First-principles data

When the (11-22) face of V2Ti3Si3 [No. 193] is calculated with r²SCAN, the surface energy is 2.4 J/m².
When Zn2SiO5 [No. 44] is calculated with at 0 K, r2SCAN, the largest clamped Pockels coefficient r is 0.61 pm/V, the largest clamped n³r over the permittivity along the field is 0.56 pm/V and the clamped n³r in the best direction is 3.02 pm/V.
When Sn2MgO5 [No. 63] is calculated with r²SCAN, the electron mass in the lightest direction is 0.30 mₑ, the electron mass in the heaviest direction is 0.32 mₑ, the electrons' distance to the next band at their edge is 2.27 eV, the electrons' least distance to the next band, among the states near their edge is 1.95 eV, the distance from the electrons' edge to the other spin's is 0.00 eV and the hole mass in the lightest direction is 0.72 mₑ.
We ran r2SCAN+rVV10 with the gap of HSE06, with independent particles on SnLiP [No. 186] and found that its film's extinction coefficient k at 193 nm is 2.56 and its film's refractive index n at 193 nm is 1.05.
When Sc3Bi2Se [Immm] (start: r²SCAN) is calculated with G0W0@r2SCAN, the lifetime of electrons at 2 eV by G0W0 is 2.4 fs, the inelastic mean free path of electrons at 2 eV by G0W0 is 0.5 nm, the lifetime of holes at 2 eV by G0W0 is 10.1 fs, the inelastic mean free path of holes at 2 eV by G0W0 is 3.4 nm and the inelastic mean free path of electrons at 5 eV by G0W0 is 0.8 nm.
When Zr2HfN4 [No. 63] is calculated with HSE06 with spin-orbit coupling, the excess of the least direct gap over the band gap by HSE06 with spin-orbit coupling is 0.24 eV and the narrowing of HSE06's band gap by spin-orbit coupling is 0.00 eV.
When Ni3O8 [No. 148] is calculated with r²SCAN, the bulk modulus is 145 GPa.
When Ba2Hf7O16 [R-3] is calculated with r²SCAN, the lattice thermal conductivity along a at 300 K by the Boltzmann equation in r2SCAN is 3.90 W/(m K), the lattice thermal conductivity along b at 300 K by the Boltzmann equation in r2SCAN is 3.90 W/(m K), the lattice thermal conductivity along c at 300 K by the Boltzmann equation in r2SCAN is 6.01 W/(m K), the free path beyond which half of the heat is carried at 300 K by the Boltzmann equation in r2SCAN is 29.1 nm, the mean lattice thermal conductivity with one isotope of each element at 300 K by the Boltzmann equation in r2SCAN is 4.61 W/(m K) and the share of the heat-carrying phonons' scattering that is by four-phonon collisions at 300 K by the Boltzmann equation in r2SCAN is 9.0 %.
We ran r²SCAN on Sn2Co2Sc [No. 59] and found that its share of the positive part of the expansion at 300 K that modes with a negative Grüneisen parameter cancel, by r2SCAN is 0.00 %, its mean linear thermal expansion at 300 K in the full quasi-harmonic approximation by r2SCAN is 13.5 10⁻⁶/K and its product of Young's modulus and the square of r2SCAN's mean linear expansion at 300 K is 23.0 J/(m³ K²).
We ran r2SCAN+rVV10 on the (100) face of InCdSbTe [No. 29] and found that its surface energy is 0.4 J/m².
When Sr3GeO [No. 62] is calculated with HSE06, the complexity factor of the electrons in HSE06 is 1.1, the electron mass in HSE06, in the lightest direction is 0.15 mₑ, the electron mass in HSE06, in the heaviest direction is 0.46 mₑ, the least vertical distance from the electrons' band to the next, near its edge, in HSE06 is 0.01 eV, the assured complexity factor of the electrons in HSE06 is 1.1 and the assured density-of-states mass of the electrons in HSE06 is 0.28 mₑ.
We ran Eliashberg theory (on r2SCAN's linear response, with PBEsol's spin-orbit correction) on Lu3Se2S2 [No. 12] and found that its Sommerfeld coefficient γ in r2SCAN, with any correction for spin-orbit coupling is 5.67 mJ/(mol K²), its superconducting temperature by anisotropic Eliashberg theory in r2SCAN, with any correction for spin-orbit coupling is 0.1 K, its electron-phonon coupling λ is 0.32, its superconducting temperature by isotropic Eliashberg theory in r2SCAN, with any correction for spin-orbit coupling is 0.0 K, its product of λ and the phonons' mean square energy in r2SCAN, with any correction for spin-orbit coupling is 101 meV² and its logarithmic mean energy of the phonons that couple is 13.5 meV.
When AgRuLa3 [No. 63] is calculated with r2SCAN+rVV10, the shear modulus is 12 GPa and the Young's modulus is 32 GPa.
We ran HSE06 on GaMg2AsN4 [No. 31] and found that its lattice thermal conductivity along a at 300 K by the Boltzmann equation in HSE06 is 68.24 W/(m K), its lattice thermal conductivity along b at 300 K by the Boltzmann equation in HSE06 is 46.21 W/(m K), its lattice thermal conductivity along c at 300 K by the Boltzmann equation in HSE06 is 66.82 W/(m K), its free path beyond which half of the heat is carried at 300 K by the Boltzmann equation in HSE06 is 288.3 nm, its mean lattice thermal conductivity with one isotope of each element at 300 K by the Boltzmann equation in HSE06 is 62.51 W/(m K) and its share of the heat-carrying phonons' scattering that is by four-phonon collisions at 300 K by the Boltzmann equation in HSE06 is 2.1 %.
We ran LDA on CuHf2Ge4 [No. 63] and found that its formation energy is -0.5 eV per atom.
When Cs2SbBr5 [No. 107] is calculated with r2SCAN+rVV10, the magnetic moment is 0.0 μB per atom.
We ran r²SCAN on hafnium orthosilicate [No. 141] and found that its lattice thermal conductivity in its best direction at 300 K by the Boltzmann equation in r2SCAN is 22.20 W/(m K).
We ran r2SCAN+U on Fe3YBa2O8 [No. 123] and found that its free path beyond which half of the heat is carried at 300 K by the Boltzmann equation in r2SCAN+U is 17.4 nm and its share of the heat-carrying phonons' scattering that is by four-phonon collisions at 300 K by the Boltzmann equation in r2SCAN+U is 6.9 %.
We ran Boltzmann equation in PET-MAD, on a structure that the potential relaxed and DFT didn't on gallium(III) nitride [No. 186] (temperature: 300, grain: 20) and found that its mean lattice thermal conductivity in grains of 20 nm at 300 K by the Boltzmann equation in a learned potential is 21.05 W/(m K).
When SnHfSc [No. 129] is calculated with r2SCAN, with independent particles, the film's extinction coefficient k at 365 nm is 1.93 and the film's refractive index n at 365 nm is 2.17.
When InAg2F6 [No. 136] is calculated with r²SCAN, the volume is 15 Å³ per atom.
We ran r2SCAN+U+rVV10 on ilmenite-type VCuO3 [No. 148] and found that its formation energy is -1.8 eV per atom.
We ran HSE06 on Zn3MgTe4 [No. 121] and found that its lattice thermal conductivity in its best direction at 300 K by the Boltzmann equation in HSE06 is 12.80 W/(m K).
When the (131) face of Cd3Pt2Ho2 [No. 65] is calculated with r²SCAN, the work function is 3.7 eV.
We ran r²SCAN on TiMoN2 [P-6m2] (remark: the magnetic order is undecided) and found that its magnetic moment is 0.1 μB per atom.
When YPd4AuAl2 [I4/mmm] is calculated with r²SCAN, the formation energy is -0.9 eV per atom.
We ran Boltzmann equation in PET-MAD, on a structure that the potential relaxed and DFT didn't on AuAsO4 [No. 15] (temperature: 300) and found that its lattice thermal conductivity in its best direction at 300 K by the Boltzmann equation in a learned potential is 8.20 W/(m K), its mean width of the phonons, as a share of their frequency, at 300 K by the Boltzmann equation in a learned potential is 1.77 %, its share of the lattice thermal conductivity that is tunnelling between modes at 300 K by the Boltzmann equation in a learned potential is 4.04 %, its share of the heat-carrying phonons' scattering that is by four-phonon collisions at 300 K by the Boltzmann equation in a learned potential is 27.9 %, its free path beyond which half of the heat is carried at 300 K by the Boltzmann equation in a learned potential is 22.6 nm and its lattice thermal conductivity along a at 300 K by the Boltzmann equation in a learned potential is 8.16 W/(m K).
When Sr2FeO4 [I4/mmm] is calculated with r²SCAN, the volume is 13 Å³ per atom.
When SnTi3O8 [No. 65] is calculated with r²SCAN (remark: without LO-TO splitting), the highest zone-center phonon is 797 cm⁻¹.
When Ca5GeSi2 [No. 140] is calculated with r²SCAN, the volume is 27 Å³ per atom.
We ran r2SCAN+rVV10 on the (100) surface of Cs4Sb2O5 [Cm] (remark: may be polar) and found that its surface energy is 0.3 J/m².
We ran r²SCAN on SrSb [P-62m] and found that its free path beyond which half of the heat is carried at 300 K by the Boltzmann equation in r2SCAN is 26.1 nm and its share of the heat-carrying phonons' scattering that is by four-phonon collisions at 300 K by the Boltzmann equation in r2SCAN is 6.4 %.